First-principles data

Interstitial carbon in α-alumina in R-3c, #167 (charge 0, C1 symmetry, local vibrational mode: the highest of 2, mainly a stretch of O-C) was studied in RPBE at r2SCAN's lattice (remark: its lab check passed, but had no case like this), where its harmonic wavenumber equals 1338 cm-1. gaseous TiCl3(acac)⁻ (doublet, anion of: (acetylacetonato)trichlorotitanium) was studied in ωB97X-D3(BJ), where its zero-point energy equals 3.173 eV. Within harmonic transition-state theory on RPBE//rev-vdW-DF2, the reaction MoO(HCl)(NH2)* → MoO(NH2)* + HCl* on Mo/N-terminated β-Mo2N(001) (remark: only an estimate, as no saddle converged) is found to have a log10 of the backward rate constant in s⁻¹ (300 °C, per site at unit coverages) of 5.7. the appearance of Cl⁺ from gaseous IrCl2Br under electron impact (co-products: IrClBr + 2 e⁻) was studied in r2SCAN-D4//ωB97X-D3(BJ) (remark: not checked against measurements), where its thermochemical threshold energy at 0 K equals 15.81 eV.